With RPBE//rev-vdW-DF2, we obtain for CH2CCHCH(ads) → CHCHCCH(ads) + H(ads) on the Ru(10-15) surface an energy barrier for the surface reaction from the adsorbed initial state of 0.60 eV.

Calculations on CH3C(C)CH3(ads) → CH3C(C)CH2(ads) + H(ads) on the Mo(110) surface with optB88-vdW//rev-vdW-DF2 (remark: the same calculation in rev-vdW-DF2 missed its lab check) yield an energy barrier for the surface reaction from the adsorbed initial state of 0.50 eV.